First-principles data

a-In-Zn-O (cation ratio In:Zn = 1:2), O atom (bonded to 2 In and 2 Zn; 3.35 Å from the defect) at an O vacancy (charge 0; the missing O was bonded to 2 In and 1 Zn; nearest metals In at 1.6 Å, Zn at 1.6 Å, In at 2.1 Å, Zn at 2.9 Å and Zn at 3.2 Å) | HSE06 on r2SCAN geometries (remark: such values missed their lab check; a learned potential made the glass) | nuclear quadrupole coupling constant C_Q of ¹⁷O: -3.77 MHz
Al1 C1 Ta2 (space group P63/mmc, #194), fluorine trapped by the carbon vacancy, F at C vacancy, 3 Ta and 3 Al neighbours, vacancy formation included, F from HF releasing H2, elemental C reference | RPBE on rescaled r2SCAN geometries (remark: not checked against measurements; a site further from the vacancy may bind it more) | E_sol (no ZPE): 3.86 eV | ZPE-corrected solution energy (ZPE from r2SCAN): 3.82 eV
bixbyite indium(III) oxide, Mg_In center, In site with 6 O ligands, mean bond length 2.19 Å, net spin moment 1 μB when the charge is 0 and 0 μB when it is -1, metastable geometry at charge -1 | DD-r2SCAN (remark: the same atoms are lower as another defect; such values missed their lab check) | effective harmonic phonon energy of the q = 0 potential energy curve in the 0/-1 configuration coordinate diagram: 29 meV | Franck–Condon shift dFC in charge state -1, from the geometry of charge state 0: 1.46 eV | Huang–Rhys factor for lattice relaxation after the charge-state change 0 → -1, evaluated in charge state -1: 36 | effective harmonic phonon energy of the q = -1 potential energy curve in the 0/-1 configuration coordinate diagram: 38 meV | emission FWHM at 0 K for electron capture in charge state 0: 0.55 eV
bare tetragonal SrTiO3(001), TiO2-ended, ordered monolayer of the phosphonic acid C8H19O3P (R-PO(OH)2 → RPO3H* + H*, R = octyl, H* on a surface anion) | rev-vdW-DF2 (remark: not checked against measurements; a small difference, which magnifies errors; at one density or more, a proton has passed between the heads, so the equation gives their average form) | energy change per molecule added on taking the packing density from 3.30 to 4.95 per nm² (negative if energy is released): -1.8 eV
4H-SiC (space group P63mc), Cl on C's site next to Ga on Si's site, 4H polytype, charge 0, on the Si site with 4 C at 1.89 to 1.90 Å and the C site with 4 Si at 1.88 to 1.90 Å, atom: Ga with 3 C at 1.93 to 1.94 Å and 1 Cl at 2.35 Å, part of the defect | PBEsol ΔSCF on r2SCAN geometries (remark: such values missed their lab check, which had only other elements) | Ga 2p binding energy minus that of gallium substituting for silicon in charge state -1: 1.31 eV
amorphous Ga-Zn oxide (Ga:Zn = 2:1), Ga atom (bonded to 4 O; 3.74 Å from the defect) at an O vacancy holding one H (charge +1; as H on metal; the missing O was bonded to 2 Ga and 1 Zn; nearest metals Ga at 1.6 Å, Zn at 1.9 Å, Ga at 2.1 Å, Zn at 3.4 Å and Zn at 3.7 Å) | r²SCAN (remark: such values missed their lab check; a learned potential made the glass) | C_Q (e²qQ/h) of ⁷¹Ga: 13.0 MHz | asymmetry parameter η of the electric field gradient tensor: 0.74
monoclinic HfO2 (space group P21/c), Ti on Hf's site next to interstitial N, net spin 0 μB at charge +1 and 1 μB at charge 0, in a metastable form at charge +1 | DD-r2SCAN (remark: one charge is never the lowest (negative U)) | (+/0) level relative to the valence band maximum: 2.03 eV | (+/0) level's depth below the conduction band minimum: 4.55 eV
S3 Se1 Zn4 (space group P-43m, #215), Te_Se center, alloy with ordered site occupancies | HSE | single stable charge state of the dopant: 0.00 e
wurtzite gallium(III) nitride, Mn_Ga–F_N center, charge +2, spin 2, about Cs symmetry, nucleus: Ga with 4 N at 1.93 to 1.97 Å, 3.02 Å from the atom with the most spin, mean of 2 alike | PBEsol on HSE06 geometries (remark: the isotropic part lacks core polarization) | Fermi contact term for ⁶⁹Ga: 15.7 MHz | ⁶⁹Ga anisotropic hyperfine parameter b (A∥ = a + 2b): 1.42 MHz
NH-terminated TiN(111) (1 ML of NH on the sites of the next N layer), surface N atom (bonded to H and 3 Ti, and to Mg of the adsorbate; 0.1 Å above the adsorbate-free surface's top heavy atom; one of 2 alike) beside the adsorbed product of the step N-H* + MgCp2 → N-Mg(C5H5)* + CpH, adsorbed at an areal density of 1.08/nm² | r2SCAN on r2SCAN+rVV10 geometries (remark: an idealized termination; the product may have lower forms) | ground-state QTAIM charge of N: -1.62 e | Q_Bader of N (final state, incl. core-hole charge): -1.44 e
amorphous phase of In-Ga-Zn-O with 2:3:1 cation stoichiometry, O atom (neighbours Ga at 1.84 Å (which has 4 O), Ga at 1.87 Å (4 O), In at 2.17 Å (5 O); 2.86 Å from the defect) at an O vacancy (charge +2; the missing O was bonded to 2 Ga and 1 Zn; nearest metals Zn at 2.2 Å, In at 2.5 Å, Ga at 2.7 Å, Ga at 3.0 Å and Zn at 3.2 Å), 1 eV broadening, energies calibrated against the measured ZnO peak | LAK with a full core hole on r2SCAN geometries (remark: not checked against measurements; a learned potential made the glass) | absolute height of the 1st of 3 peaks in the oxygen K-edge absorption spectrum: 1.26 Mb | σ_abs at O K-edge peak 2 of 3: 0.40 Mb | oxygen K-edge X-ray absorption cross section at peak 3 of 3: 0.36 Mb
oxygen on the nitrogen site near the Al2O3/GaN(0001) interface, at a depth of 0.9 Å in GaN, measured from interface 1 between its Ga face (0001) and Al2O3 | HISS (remark: one site in one model; one charge is only metastable; the same calculation in HSE06 missed its lab check) | Fermi level position above the GaN VBM where the stable charge state changes between +1 and 0: 4.23 eV
corundum (aluminum oxide), Ca_Al–C_O center, spin-1 center in the -1 charge state, symmetry close to C1 | r2SCAN on HSE06 geometries (remark: such values missed their lab check; not corrected for spin contamination; values under 150 MHz may be the supercell's) | spin-spin dipolar zero-field splitting parameter D: 23127 MHz | magnitude of the transverse zero-field splitting from dipolar spin-spin coupling alone: 108 MHz
Cu substituting for Sc at the coincidence interface of Al3Sc(111) with Ti(0001), substituting for Sc 1.3 Å from the interface plane, one solute atom per 0.87 nm², matched at 1:4 surface cells, rotated by 0°, Ti strained by -1.6% and -1.6% | r²SCAN (remark: not checked against measurements; an idealized interface, with no sites tried inside the Ti) | segregation energy relative to a substitutional site in bulk Al3Sc (negative = favorable segregation): -1.23 eV
SiH2I2(ads) → SiH2I(ads) + I(ads) on TaSi2(10-12) (Si termination, Cl precoverage 9.2 nm⁻²), 1.53 nm² of surface per periodic cell | optB88-vdW//rev-vdW-DF2 (remark: the same calculation in rev-vdW-DF2 missed its lab check on clean surfaces' barriers; the surface itself rearranges; the layer rearranges into a lower form than its reference; it may split as it lands; the layer has a lower arrangement that the search missed; the barrier may be too high, as the path starts above the reactants' lowest state; counts from the reactant's rearranged layer; the top may be too high, as its layer is in a higher form than the reactant's; may include a further rebuilding of the surface; the layer is metastable; DFT didn't follow the whole path) | Ea from the adsorbed reactant: 2.55 eV
rhombohedral LAO, N_O center, N↑ − N↓ equivalent to 1 μB at q = +2 and 2 μB at q = +1, higher-lying local minimum at q = +1 | r2SCAN + one-dimensional multiphonon theory with HSE06 coupling (remark: one charge is never the lowest (negative U); a lower electronic state was found; from an extrapolated curve; near or past the s-wave limit, so it only shows fast capture; such values missed their lab check badly, and real capture can be far faster) | direct MPE electron capture cross section at 300 K (initial charge +2): 3.6e-14 cm²
Mn-doped 2H-WSe2 (P63/mmc) with 4.17% of W sites substituted (6.7×10²⁰ cm⁻³), bulk layered crystal, periodic array of neutral dopants, at the undoped r2SCAN+rVV10 lattice, a competing form, site symmetry -6m2 | r2SCAN+rVV10 (remark: not checked against measurements) | energy relative to the favored configuration with site symmetry mm2: 0.07 eV | ⟨dNN⟩ around Mn: 2.457 Å | displacement of the Mn atom from its ideal lattice site: 0.00 Å | total spin moment per impurity: 1 Bohr magnetons
interstitial H in amorphous Sn-Zn oxide (Sn:Zn = 1:1), 155-atom sample no. 5, Fermi level at the conduction band minimum, against ½H2 | HSE (remark: a learned potential made the glass; not checked against measurements; includes a lasting rearrangement of the glass) | formation energy E_f at the most favorable site for OH with two neighboring trapped electrons at charge -1: 0.21 eV
monoclinic gallium(III) oxide, Cd_Ga center, charge 0, spin 1/2, on the Ga site with 6 O at a mean 2.00 Å, about C1 symmetry, nucleus: Ga with 4 O at 1.82 to 1.88 Å, 1.88 Å from the atom with the most spin | DD-PBE0 on HSE06 geometries (remark: the isotropic part lacks core polarization) | Fermi contact term for ⁶⁹Ga: -61.5 MHz | ⁶⁹Ga anisotropic hyperfine parameter b (A∥ = a + 2b): 1.54 MHz
a-In-Zn-O (cation ratio In:Zn = 1:5), O atom (bonded to 3 Zn; 3.67 Å from the defect) at interstitial H (charge +1; as a hydroxyl; nearest metals In at 2.5 Å, Zn at 2.5 Å, Zn at 2.6 Å, Zn at 2.8 Å and Zn at 2.8 Å) | HSE06 on r2SCAN geometries (remark: such values missed their lab check; a learned potential made the glass; includes a lasting rearrangement of the glass) | nuclear quadrupole coupling constant C_Q of ¹⁷O: 4.63 MHz
the transition state of the gas-phase protolysis HfCl4 + CH3CH(CH3)OH → Hf(CH3CH(CH3)O)Cl3 + HCl, singlet path | ωB97X-D3(BJ) | breaking hafnium–chlorine bond distance: 2.77 Å | Mayer bond order of the breaking Hf–Cl bond: 0.39 | breaking hydrogen–oxygen bond distance: 1.44 Å | Mayer bond order of the breaking H–O bond: 0.18 | forming Hf–O bond length: 1.99 Å | Mayer's bond order for the nascent hafnium-oxygen bond: 0.87
the aqueous cleavage of the Si-Br bond of Si(SiH3)3-Br (a cluster model of silicon after a halogen's etch) by water, no further explicit waters, etchant at 1 mol/L, direct path with no adduct | ωB97M-V/SMD//B3LYP-D4 (remark: this method missed its lab check; rough, as its top isn't a saddle) | largest free energy barrier at 25 °C measured from the reactants or any preceding minimum: 103.3 kJ mol⁻¹ | decadic logarithm of the Eyring–Polanyi rate per bond in s⁻¹ at 25 °C in neat water: -5.3
ZrO2 (polar orthorhombic, No. 29) doped with Y and W on 6.25% and 3.12% of the cation sites respectively, 0 GPa, Zr29Y2WO64 quasirandom supercell, single configuration | GGA-PBEsol (remark: not checked against measurements) | average high-frequency dielectric constant ε∞: 5.53
polar Pca2₁ phase of Hf0.5Zr0.5O2 with 3.12 cat.% Sr and compensating vacancies on 1.56% of O sites, (001) film under -1% biaxial strain, one quasirandom Zr16Hf15SrO63 supercell, lowest of the unconstrained polarization-reversal paths found, 32 f.u. reversed | LDA (remark: not checked against measurements) | activation barrier for ferroelectric switching: 33.2 meV per formula unit
Si(001)/SiO2/ZrO2 stack, Si atom (bonded to 1 O at 1.65 Å and 3 Si at 2.38 to 2.49 Å; 1.3 Å from the defect's centre; 0.4 Å into the Si from the Si/SiO2 interface at the channel's upper face) at an O vacancy (charge 0; 0.1 Å into the amorphous SiO2 from the Si/SiO2 interface at the channel's upper face) in a stack | r2SCAN ΔSCF on HSE06 geometries (remark: atoms' shifts narrowly missed their lab check; one small model of the interface; the frozen core made Si's shifts 12% too large in test molecules) | Si 2p BE shift vs. the same atom without the defect: -0.65 eV
amorphous phase of In-Ga-Zn-O with 3:2:1 cation stoichiometry, O atom (bonded to 3 In and 1 Ga; 3.52 Å from the defect) at an O vacancy (charge 0; the missing O was bonded to 3 In; nearest metals In at 1.9 Å, In at 1.9 Å, In at 2.5 Å, In at 3.0 Å and Ga at 3.4 Å) | LAK on r2SCAN geometries (remark: such values missed their lab check; a learned potential made the glass) | nuclear quadrupole coupling constant C_Q of ¹⁷O: -2.10 MHz
reaction Ir(Me-amd)(CO)2* → Ir(Me-amd)(CO)* + CO* on Ir(111) precovered with 7.4 O per nm², 1.61 nm² cell, Me-amd: N,N'-dimethylacetamidinate | harmonic transition-state theory on r2SCAN+rVV10//rev-vdW-DF2 (remark: the same calculation in rev-vdW-DF2 missed its lab check on clean surfaces' barriers; the barrier may be too high, as the path starts above the reactants' lowest state; may be too fast, as any rise to the separated fragments isn't counted) | log10(kf/s⁻¹) at 200 °C: 7.0 | log10(kf/s⁻¹) at 300 °C: 8.0 | log10(kf/s⁻¹) at 400 °C: 8.7 | log10 of the reactive sticking coefficient at 300 °C, neglecting site blocking by the layer: 0.0
Cl at an interstitial site in amorphous In-Zn oxide (In:Zn = 5:1 at. ratio), average over sites | HSE06 + transition-state theory with r2SCAN prefactors (remark: a learned potential made the glass; not checked against measurements; a lower hop is often missed; one hop doesn't show how mobile it is) | lg of the lowest-barrier Cl migration-hop rate in s⁻¹, charge -1, at 100 °C: -4.5 | lg of the lowest-barrier Cl migration-hop rate in s⁻¹, charge -1, at 250 °C: 0.5 | lg of the lowest-barrier Cl migration-hop rate in s⁻¹, charge -1, at 400 °C: 3.2
N5 Ta4 (space group I4/m, #87), Cr_Ta center, chemical potentials bounded by the elemental phases or spontaneous vacancy formation, competing compounds not considered | r²SCAN (remark: not checked against measurements) | dissolution energy of Cr from bulk Cr (Ta-rich): 1.15 eV | dissolution energy of Cr from bulk Cr (N-rich): -0.81 eV
zircon-type hafnium orthosilicate, Ti_Hf–B_Si center, global-minimum configuration found for each charge state | DD-r2SCAN (remark: the pair may not be bound; its two charges lie on unlike sites or axes; not checked against measurements) | (−/2−) level relative to the valence band maximum: 4.87 eV | shift per unit pressure of the (-1/-2) defect level measured from the valence band edge, ET − EV: 35 meV/GPa | pressure coefficient of the depth of the (-1/-2) charge transition level below the conduction band edge: -11 meV/GPa
initially bare hexagonal La2O3(0001), after adsorbing 7.5 HF per nm², removal of one surface atom as H2O(g), 1.20 nm² cell | r2SCAN+rVV10 (remark: not checked against measurements; a rebuilt layer, which a real surface needn't reach; an upper bound) | energy required for removal at the least strongly held site found, any ligands being taken from the surface: 2.57 eV
Al2O3 film on the As-terminated In0.5Ga0.5As(001) substrate, As atom (bonded to 1 O at 1.79 Å, 1 Ga at 2.56 Å and 1 In at 2.70 Å; bonded to the added O; 0.9 Å into the In0.5Ga0.5As from the interface) at an As dangling bond (backed by one As, one Ga and one In) with O in place of the As (charge 0; 1.5 Å into the In0.5Ga0.5As from the interface) in a stack | PBEsol ΔSCF on HSE06 geometries (remark: atoms' shifts narrowly missed their lab check; one small model of the interface; the alloy is an ordered stand-in) | As 3d BE shift vs. the same atom without the defect: 0.28 eV | initial-state part of the defect-induced As 3d BE shift (same atom, with vs. without the defect): 0.20 eV | final-state contribution to the As 3d core-level shift relative to the same atom without the defect: 0.08 eV